Computed values

α-cristobalite SiO2(101) surface with 4.9 single silanol groups per nm², band of the symmetric Al-C stretch of CH3 bonded to Al (one mode per cell) at the reacting site after the step O-SiMe3* + AlMe3 → O-AlMe2* + SiMe4 (earlier: SiMe3(NMe2) binds at O-H and loses NMe2 as HNMe2), 1.6 nm² cell
functional: r²SCAN+rVV10
remark: such values missed their lab check in r2SCAN+rVV10; the product may have lower forms; less sure, as it couples to atoms that were held
harmonic vibrational frequency: 544 cm-1
harmonic wavenumber ν̃ of the deuterated analogue (D instead of H): 489 cm-1

Ru(0001) with 0.25 ML of O in hcp hollows, (2×2), band of the C-H stretch of CH2 bonded to C and two Ru (the lower in wavenumber of 2 such; one mode per cell) at the reacting site after the step ZnEt2 → ZnEt* + Et*, 1.0 nm² cell
functional: PBEsol
remark: such values missed their lab check in r2SCAN+rVV10; the product may have lower forms
harmonic vibrational frequency: 2617 cm-1

Si0.5Ge0.5(100), dimers OH-terminated on Si and H-terminated on Ge, alternating sides along the row, gain peak (mostly the antisymmetric N-C stretch of CH3 bonded to N) in the infrared difference spectrum (after less before, reacting groups only, field normal to the surface, 20 cm-1 line width) of the step O-H* + Hf(NMe2)4 → O-Hf(NMe2)3* + HNMe2, 1.2 nm² cell
functional: r²SCAN+rVV10
remark: one random arrangement of the alloy; the product may have lower forms
harmonic vibrational frequency: 1182 cm-1

pristine (0001) face of beta-Si3N4, gain peak (mostly the rock of CH3 bonded to C) in the infrared difference spectrum (after less before, reacting groups only, field normal to the surface, 20 cm-1 line width) of the step Hf(NEtMe)4 → Hf(NEtMe)3* + NEtMe*, 1.5 nm² cell
functional: r²SCAN+rVV10
remark: such values missed their lab check in r2SCAN+rVV10; the product may have lower forms
harmonic vibrational frequency: 1219 cm-1

p(2×2) buckled-dimer reconstruction of clean Ge(100), band of the antisymmetric C-H stretch of CH3 bonded to N (the higher in wavenumber of 2 such; 11 modes per cell) at the reacting site after the step Hf(NMe2)4 → Hf(NMe2)3* + NMe2*, 1.3 nm² cell
functional: r²SCAN+rVV10
remark: the product may have lower forms
mean harmonic wavenumber weighted by IR intensity: 3053 cm-1
Morse-estimated fundamental ν_01: 2920 cm-1
harmonic wavenumber ν̃ of the deuterated analogue (D instead of H): 2261 cm-1

zinc-blende InP (#216), Si incorporated on the In sublattice adjacent to a vacancy on the In sublattice, charge -1, C1 symmetry, local vibrational mode: the 5th highest of 7, mostly of atoms other than the defect's Si, in a phonon gap
functional: r²SCAN
remark: its lab check passed, but had no case like this; a nearby empty level may soften the modes too much
harmonic frequency: 236 cm-1
wavenumber ν̃ in the harmonic approximation (Si-30 replacing Si-28 on the defect's Si site): 235 cm-1

quartz-type GeO2, vacancy on the Ge sublattice adjacent to H in an interstitial position, charge 0, C1 symmetry, local vibrational mode: the 3rd highest of 4, in a phonon gap
functional: r²SCAN
remark: its lab check passed, but had no case like this; may lie within the host's longitudinal optical band
harmonic frequency: 633 cm-1

amorphous InGaZnO4 with 6.9 OH per nm², band of the skeletal bend at Ga bonded to five O (mixed with the bend of OH bonded to Ga and In; Ga-O stretch of O bonded to two Ga and Zn; one mode per cell) at the reacting site after the step O-GaMe2* + H2O → O-GaMe(OH)* + CH4 (earlier: GaMe3 binds at O-H and loses Me as CH4), 1.2 nm² cell
functional: r²SCAN+rVV10
remark: such values missed their lab check in r2SCAN+rVV10; one small patch, and a learned potential made the glass; the product may have lower forms
harmonic vibrational frequency: 785 cm-1
harmonic wavenumber ν̃ of the deuterated analogue (D instead of H): 782 cm-1

hydroxylated α-Al2O3(0001) (15.3 bridging OH/nm²), band of the antisymmetric Si-C stretch of CH3 bonded to Si (mixed with the Al-O stretch of OH bonded to two Al; rock of CH3 bonded to Si; 2 modes per cell) at the reacting site before the step O-SiMe3* + TiCl4 → O-TiCl3* + SiMe3Cl (earlier: SiMe3(NMe2) binds at O-H and loses NMe2 as HNMe2), 1.4 nm² cell
functional: rev-vdW-DF2
remark: such values missed their lab check in r2SCAN+rVV10
mean harmonic wavenumber weighted by IR intensity: 648 cm-1

zinc-blende GaAs (F-43m), S on As's site next to Sn on Ga's site, charge 0, C3v symmetry, local vibrational mode: the only one, 2-fold degenerate
functional: RPBE at r²SCAN's lattice
remark: the structure may be metastable in r2SCAN
harmonic frequency calculated in the 64-atom host supercell with one k-point: 313 cm-1

Ir(111), with a quarter layer of O in fcc hollows (2×2), band of the skeletal bend at C bonded to three C and Ru (the 2nd highest in wavenumber of 4 such; one mode per cell) at the reacting site after the step Ru(EtCp)2 → C14H17Ru* + H* (Ru(EtCp)2 dissociates at a C-H bond of an ethyl's CH3), 1.0 nm² cell
functional: rev-vdW-DF2
remark: such values missed their lab check in r2SCAN+rVV10; the product may have lower forms
harmonic vibrational frequency: 638 cm-1

H-terminated Si(100)-(2×1) (one H per dimer atom), band of the C-C stretch of CH bonded to two C and Ru (mixed with the bend of CH bonded to two C and Ru; C-C stretch of CH2 bonded to two C; the highest in wavenumber of 3 such; one mode per cell) at the reacting site after the step Si-H* + Ru(EtCp)(dmpd) → Si-Ru(EtCp)* + Hdmpd (dmpd = 2,4-dimethylpentadienyl), 1.2 nm² cell
functional: r²SCAN+rVV10
remark: the product may have lower forms
harmonic vibrational frequency: 1496 cm-1
harmonic wavenumber ν̃ of the deuterated analogue (D instead of H): 1453 cm-1

hydroxylated m-HfO2(-111) surface (OH coverage: 2.3 nm⁻² terminal, 2.3 nm⁻² bridging), band of the symmetric S-O stretch of O bonded to Hf and S (mixed with the skeletal bend at S bonded to C and three O; one mode per cell) at the reacting site after the step OH* + MeSO3H → O3SMe* + H2O, 1.3 nm² cell
functional: r²SCAN+rVV10
remark: such values missed their lab check in r2SCAN+rVV10; the product may have lower forms
harmonic vibrational frequency: 1032 cm-1
harmonic wavenumber ν̃ of the deuterated analogue (D instead of H): 1001 cm-1

adsorbate-free Mo(110), band of the bend of CH bonded to two C and Ru (the 2nd highest in wavenumber of 6 such; one mode per cell) at the reacting site after the step RuCp2 → Ru(C5H5)* + C5H5*, 1.1 nm² cell
functional: rev-vdW-DF2
remark: such values missed their lab check in r2SCAN+rVV10; the product may have lower forms
harmonic vibrational frequency: 1242 cm-1

wurtzite GaN (P63mc), B on Ga's site next to Ca on Ga's site, charge -1, Cs symmetry, local vibrational mode: the 7th highest of 8 found about its light atoms, in a phonon gap
functional: r²SCAN
remark: its lab check passed, but had no case like this; the structure may be metastable in r2SCAN
harmonic frequency: 450 cm-1
harmonic vibrational frequency with the defect's ¹¹B replaced by ¹⁰B: 454 cm-1

ordered Hf0.5Zr0.5O2 (#7), W incorporated on the Hf sublattice adjacent to H in an interstitial position, polar orthorhombic phase, Hf and Zr in alternate (001) planes, charge -1, C1 symmetry, local vibrational mode: the highest of 3, mainly a stretch of W-H
functional: HSE06 at r²SCAN's lattice
harmonic frequency: 1907 cm-1